Simulation summary

α-Al2O3 (R-3c), interstitial Ru, charge +3, spin 1/2, about C1 symmetry, nucleus: Al with 6 O at 1.85 to 1.92 Å and 1 Ru at 2.26 Å, part of the defect, 2.26 Å from the atom with the most spin by r2SCAN on HSE06 geometries => ²⁷Al quadrupolar coupling constant -4.89 MHz, Voronoi atomic spin population ρ -0.003 electrons
w-aluminum nitride, Li-for-Al substitution, charge 0, spin 1, about Cs symmetry, nucleus: Al with 4 N at 1.87 to 1.91 Å, 1.89 Å from the atom with the most spin, mean of 2 alike by r2SCAN on HSE06 geometries => ²⁷Al quadrupolar coupling constant 4.93 MHz, Voronoi atomic spin population ρ -0.004 electrons
A-type lanthana, Al-for-La substitution paired with an Y-for-La substitution, charge -1, spin 1/2, about Cs symmetry, nucleus: Al with 4 O at 1.78 to 1.82 Å, 1 Y at 3.19 Å and 2 La at 3.24 Å, part of the defect, 3.19 Å from the atom with the most spin by r2SCAN on HSE06 geometries => ²⁷Al quadrupolar coupling constant 8.47 MHz, Voronoi atomic spin population ρ 0.004 electrons
HZO (HfZrO4) (Pc), Al-for-Hf substitution paired with an Al-for-Hf substitution, polar orthorhombic phase, Hf and Zr in alternate (001) planes, charge -1, spin 1/2, about C1 symmetry, nucleus: Al with 6 O at 1.86 to 2.03 Å, part of the defect, 1.86 Å from the atom with the most spin by PBEsol on HSE06 geometries (remark: this charge is never the stable one) => ²⁷Al quadrupolar coupling constant -6.33 MHz, Voronoi atomic spin population ρ -0.006 electrons